MnHgTeO6 (space group P321, #150)
functional: r2SCAN+U
bulk elastic modulus: 153 GPa